formula & symmetry & theory & result \\
\hline
BaSrNF & No. 160 & HSE06 & calculated direct band gap 2.98 eV; calculated band gap in the presence of spin-orbit coupling 2.78 eV \\
ordered CsCd$_{0.5}$Zn$_{0.5}$Sb & No. 72 & r2SCAN+rVV10 & main component V$_{zz}$ of the EFG tensor at Cs 0.41 ×10²¹ V/m²; Cs-site field-gradient asymmetry parameter 0.14; Cs quadrupolar coupling constant C$_{Q}$ (absolute value) 0.034 MHz; position of the highest-frequency peak in the cesium NQR spectrum 0.007 MHz; main component V$_{zz}$ of the EFG tensor at Cd -0.49 ×10²¹ V/m²; Cd-site field-gradient asymmetry parameter 0.53 \\
AlRuO4 & P21/c & r2SCAN shifted to the HSE06 gap & calculated absorption onset energy minus bandgap 0.12 eV; direct optical absorption onset E$_{onset}$ at 10 μm⁻¹ 2.07 eV; direct absorption coefficient at 589 nm 17 per μm; ideal solar conversion efficiency of a 0.5 micron thick PV cell without phonon-assisted absorption 23.2 % \\
Sr2ScSb2 & Ibam & r2SCAN+rVV10 & cell volume per atom 34.7 Å3/atom \\